Cd2ZnSSe2 (space group No. 36), -1.2% uniaxial strain along [100]
functional: DFT-HSE06
lattice parameter along the a axis: 12.45 Å
b lattice parameter: 7.264 Å
c-axis length: 6.784 Å
volumetric mass density: 5.199 g/cc
mean NN distance: 2.459 Å
shortest Se nearest-neighbour distance: 2.469 Å

TiTaSTe3 (space group No. 156)
functional: rVV10
lattice parameter along the a axis: 3.680 Å
c-axis length: 13.29 Å
volumetric mass density: 6.854 g/cc
mean NN distance: 2.706 Å

Au2CuIn4 (space group No. 12), at 1 GPa
functional: DFT-PBEsol
lattice parameter along the a axis: 12.41 Å
b lattice parameter: 4.302 Å
c-axis length: 5.624 Å
volumetric mass density: 10.71 g/cc
mean NN distance: 2.657 Å

cubic CsPbCl3 (space group Pm-3m)
functional: DFT-r2SCAN
lattice parameter along the a axis: 5.669 Å
volumetric mass density: 4.069 g/cc
mean NN distance: 3.069 Å
experiment: a = 5.605 Å (cubic), density 4.168 g/cm³ (cubic perovskite, 323 K, X-ray density)